Calculated properties

SCAN+rVV10 run on monoclinic AuAgCaSiS4 [C2] (remark: doubtful: it includes the strain energy of another functional's geometry) finished: energy of mixing from CaAu2SiS4 and CaAg2SiS4 in the I222 structure = 8.127 meV/atom